C₂₄H₂₆Cl₂CoN₄O₁₆ (space group P-1) was studied in r²SCAN+rVV10, where its formation energy equals -0.23 eV/atom. Zr4TiBi (space group C2/c) was studied in r²SCAN, where its formation energy equals -0.10 eV/atom. Br₆CdRb₄ (space group R-3c) was studied in r²SCAN+rVV10, where its distance to the next valence band equals 0.00 eV. Within r²SCAN, Rb4NaPu3O8 (space group R-3m) is found to have a computed band gap of 0.00 eV.